Calculated properties

With DFT (PBEsol), we obtain for RaCd2Sb2 (space group P-3m1) a DOS near E$_{F}$ (about ±0.2 eV) of 0.047 states/eV per atom, a Voigt–Reuss–Hill shear modulus of 14.15 GPa, an E$_{Hill}$ of 38.03 GPa, an elastic constant C$_{11}$ of 73.74 GPa, an elastic constant C$_{12}$ of 26.13 GPa and an elastic constant C$_{13}$ of 24.94 GPa. With DFT-LDA, we obtain for a (001) slab of In$_{4}$Bi intermetallic (space group C2/m) (5.5 Å film) (remark: doubtful) a DOS near E$_{F}$ (about ±0.2 eV) of 0.417 states/eV per atom. Calculations on the hafnium zirconium tantalum sulfide HfZrTaS$_{6}$ (space group Cm) with rev-vdW-DF2 yield a DOS near E$_{F}$ (about ±0.2 eV) of 0.320 states/eV per atom. Calculations on a (10$\bar{1}$0) slab of Pt$_{3}$Al$_{2}$ intermetallic (space group P6$_{3}$/mmc) (9.3 Å film) with r2SCAN meta-GGA yield a DOS near E$_{F}$ (about ±0.2 eV) of 0.314 states/eV per atom. With r2SCAN meta-GGA, we obtain for a (110) slab of full-Heusler FeCo$_{2}$Ga (6.0 Å film) a DOS near E$_{F}$ (about ±0.2 eV) of 0.527 states/eV per atom, a degree of spin polarisation around E$_{F}$ of -27.94 % and a maximum site-projected spin moment of 3.104 μ_B. With OFR2, we obtain for a (001) surface slab of IrRh$_{2}$ intermetallic (about 11 Å thick) a DOS near E$_{F}$ (about ±0.2 eV) of 1.278 states/eV per atom. With vdW-DF-cx, we obtain for a (110) slab of B2 PtAl (space group Pm$\bar{3}$m) (8.6 Å film) a DOS near E$_{F}$ (about ±0.2 eV) of 0.394 states/eV per atom. Calculations on a (110) surface slab of TiTaMnIr intermetallic (about 9 Å thick, with Co for the outermost Ir) with r2SCAN meta-GGA (remark: doubtful) yield a DOS near E$_{F}$ (about ±0.2 eV) of 0.587 states/eV per atom, a degree of spin polarisation around E$_{F}$ of -45.18 % and a maximum site-projected spin moment of 2.606 μ_B. With HSE12s, we obtain for a (010) slab of Ti$_{3}$Ru intermetallic (space group Cmcm) (8.8 Å film) a DOS near E$_{F}$ (about ±0.2 eV) of 0.651 states/eV per atom. With SOGGA, we obtain for V4Cr2Mn3 (space group P-3m1) a DOS near E$_{F}$ (about ±0.2 eV) of 0.618 states/eV per atom. Calculations on PtPd6Au2 (space group C2/m) with r2SCAN meta-GGA yield a DOS near E$_{F}$ (about ±0.2 eV) of 1.446 states/eV per atom. With DFT (PBEsol), we obtain for a (001) surface slab of manganese dioxide (about 10 Å thick, with Se for the outermost O) a DOS near E$_{F}$ (about ±0.2 eV) of 0.435 states/eV per atom, a degree of spin polarisation around E$_{F}$ of -2.53 % and a maximum site-projected spin moment of 2.577 μ_B. Calculations on a (10$\bar{1}$0) slab of rhodium palladium arsenide RhPdAs (space group P$\bar{6}$2m) (16.7 Å film) with HSE06 hybrid DFT yield a DOS near E$_{F}$ (about ±0.2 eV) of 0.204 states/eV per atom. Calculations on a (010) slab of W$_{4}$Mo$_{4}$Cr intermetallic (space group Fmmm) (9.3 Å film) with SG4 (remark: doubtful) yield a DOS near E$_{F}$ (about ±0.2 eV) of 0.677 states/eV per atom. With DFT-LDA, we obtain for a (010) slab of IrNi$_{5}$Zn$_{6}$ intermetallic (space group Cmmm) (18.3 Å film) a DOS near E$_{F}$ (about ±0.2 eV) of 0.418 states/eV per atom. Calculations on the (10-10) surface of MgZrSb2 (space group P-3m1) (7.1 Å film) with DFT (PBEsol) yield a DOS near E$_{F}$ (about ±0.2 eV) of 0.479 states/eV per atom.